First-principles data

Formula & Symmetry & System & Theory & Remark & Result \\
\hline
AlN & - & Sc$_{Al}$–Vac$_{N}$ complex, charge 0, spin 1/2, about Cs symmetry, nucleus: Al with 3 N at 1.88 to 1.90 Å, 2.93 Å from the atom with the most spin & r2SCAN on HSE06 geometries & - & quadrupole coupling eQVzz/h of ²⁷Al 9.89 MHz; net spin on the atom (in its Voronoi cell) 0.038 electrons \\
alpha-Al2O3 & R-3c & Hf on Al's site next to a vacancy of O, charge -2, spin 1/2, about C1 symmetry, nucleus: Al with 6 O at 1.79 to 2.00 Å, 3.0 Å from the atom with the most spin & DD-PBE0 on HSE06 geometries & the sign means little, as η is near 1 & quadrupole coupling eQVzz/h of ²⁷Al -4.20 MHz \\